DFT results

Q: What does ωB97M-V//ωB97X-D3(BJ) give for the gas-phase electron-impact dissociative ionization e + Se(SiH₃)Cl → Se(SiH₃)⁺ + Cl + 2e (remark: not checked against measurements)?
A: The thermochemical onset at 0 K is 11.61 eV.

Task: estimate the PBE0-D3(BJ)//ωB97X-D3(BJ) result for the OH⁻ + WO₂(OH) fragmentation channel in DEA to gaseous WO₂(OH)₂ (remark: not checked against measurements).
Answer: thermochemical onset at 0 K 3.47 eV

Task: estimate the ωB97M-V//ωB97X-D3(BJ) result for the gas-phase dissociative ionization e⁻ + IrCp(CO)(PMe3) → Ir(CO)(PMe3)⁺ + Cp + 2 e⁻ (remark: not checked against measurements).
Answer: thermochemical onset at 0 K 10.76 eV

Q: What does B2GP-PLYP-D3(BJ)//ωB97X-D3(BJ) give for the gas-phase dissociative electron attachment e⁻ + FeOF2 → FeOF⁻ + F (remark: not checked against measurements; the double hybrid and the other functionals disagree; spin-contaminated; an electronic state is unsure)?
A: The thermochemical onset at 0 K is -0.12 eV.

Task: estimate the PBE0-D3(BJ)//ωB97X-D3(BJ) result for dissociative attachment (e + Si(NC₄H₈) → NC₄H₈⁻ + Si, gas phase) (ligand: pyrrolidino) (remark: not checked against measurements).
Answer: thermochemical onset at 0 K 3.38 eV

Task: estimate the B2GP-PLYP-D3(BJ)//ωB97X-D3(BJ) result for the gas-phase ion-pair formation e⁻ + SiCl2(NHtBu) → SiCl(NHtBu)⁺ + Cl⁻ + e⁻ (remark: not checked against measurements).
Answer: thermochemical onset at 0 K 7.53 eV

Task: estimate the r2SCAN-D4//ωB97X-D3(BJ) result for the gas-phase dissociative electron attachment e⁻ + Ir(acac)(chd) → Ir(chd)⁻ + acac (acac: acetylacetonato, chd: 1,3-cyclohexadiene) (remark: not checked against measurements).
Answer: thermochemical onset at 0 K 4.43 eV

Q: What does ωB97M-V//ωB97X-D3(BJ) give for the gas-phase ion-pair formation e⁻ + Ga(EtCp)Me2 → GaMe2⁺ + EtCp⁻ + e⁻ (remark: not checked against measurements)?
A: The thermochemical onset at 0 K is 7.10 eV.

Q: What does ωB97M-V//ωB97X-D3(BJ) give for the O₂CH⁻ + Sn(O₂CH) fragmentation channel in DEA to gaseous Sn(O₂CH)₂ (remark: not checked against measurements)?
A: The thermochemical onset at 0 K is 0.81 eV.

Task: estimate the r2SCAN-D4//ωB97X-D3(BJ) result for gas-phase negative ion formation via e⁻ + IrFCl₂ → IrFCl⁻ + Cl (remark: not checked against measurements).
Answer: thermochemical onset at 0 K 0.09 eV

Task: estimate the ωB97M-V//ωB97X-D3(BJ) result for the gas-phase dissociative ionization e⁻ + SiF2I → SiF2⁺ + I + 2 e⁻ (remark: not checked against measurements).
Answer: thermochemical onset at 0 K 11.71 eV

Task: estimate the r2SCAN-D4//ωB97X-D3(BJ) result for the gas-phase dissociative ionization e⁻ + TaCl4(OMe) → TaCl3(OMe)⁺ + Cl + 2 e⁻ (remark: not checked against measurements).
Answer: thermochemical onset at 0 K 10.35 eV

Task: estimate the ωB97M-V//ωB97X-D3(BJ) result for the gas-phase dissociative electron attachment e⁻ + TaEtCl3 → TaEtCl2⁻ + Cl (remark: not checked against measurements; a ground state's spin is unsure).
Answer: thermochemical onset at 0 K 3.57 eV

Task: estimate the B2GP-PLYP-D3(BJ)//ωB97X-D3(BJ) result for the gas-phase dissociative electron attachment e⁻ + Sn(tBu)(NMe2)3 → Sn(NMe2)3 + tBu⁻ (remark: not checked against measurements).
Answer: thermochemical onset at 0 K 2.38 eV

Q: What does r2SCAN-D4//ωB97X-D3(BJ) give for the gas-phase dissociative electron attachment e⁻ + tBuNHNH2 → (CH3)2CNHNH2 + CH3⁻ (parent molecule: tert-butylhydrazine) (remark: not checked against measurements)?
A: The thermochemical onset at 0 K is 3.14 eV.

Task: estimate the CCSD(T)//ωB97X-D3(BJ) result for gas-phase negative ion formation via e⁻ + GeOBr → GeO⁻ + Br (remark: not checked against measurements).
Answer: thermochemical onset at 0 K 0.54 eV

Task: estimate the ωB97M-V//ωB97X-D3(BJ) result for the electron-induced fragmentation of gas-phase InS into S⁺, a neutral indium atom and 2 outgoing electrons (remark: not checked against measurements).
Answer: thermochemical onset at 0 K 13.39 eV

Q: What does B2GP-PLYP-D3(BJ)//ωB97X-D3(BJ) give for ion-pair production in the gas phase (e + Nb(OH)₄ → Nb(OH)₃⁺ + OH⁻ + e) (remark: not checked against measurements)?
A: The thermochemical onset at 0 K is 8.97 eV.

Task: estimate the ωB97M-V//ωB97X-D3(BJ) result for the gas-phase ion-pair formation e⁻ + Ti(NH2)2(NMe2)2 → Ti(NH2)(NMe2)2⁺ + NH2⁻ + e⁻ (remark: not checked against measurements).
Answer: thermochemical onset at 0 K 8.93 eV

Q: What does r2SCAN-D4//ωB97X-D3(BJ) give for the gas-phase dissociative electron attachment e⁻ + Ge(vinyl) → Ge⁻ + C2H3 (remark: not checked against measurements)?
A: The thermochemical onset at 0 K is 1.50 eV.

Q: What does ωB97M-V//ωB97X-D3(BJ) give for the gas-phase dissociative electron attachment e⁻ + NHiPr → NiPr + H⁻ (parent molecule: isopropylaminyl radical) (remark: not checked against measurements)?
A: The thermochemical onset at 0 K is 2.87 eV.

Task: estimate the CCSD(T)//ωB97X-D3(BJ) result for the gas-phase dissociative ionization e⁻ + RuMe(CO) → Ru(CO)⁺ + CH3 + 2 e⁻ (remark: not checked against measurements; some of this molecule's thresholds have a large triples correction).
Answer: thermochemical onset at 0 K 9.91 eV

Task: estimate the r2SCAN-D4//ωB97X-D3(BJ) result for the gas-phase ion-pair formation e⁻ + TaF5(py) → TaF4(py)⁺ + F⁻ + e⁻ (py: pyridine) (remark: not checked against measurements).
Answer: thermochemical onset at 0 K 9.02 eV

Q: What does r2SCAN-D4//ωB97X-D3(BJ) give for the gas-phase dissociative ionization e⁻ + CoCp(CO)(PH3) → CoCp(PH3) + CO⁺ + 2 e⁻ (remark: not checked against measurements; the double hybrid and the other functionals disagree)?
A: The thermochemical onset at 0 K is 15.83 eV.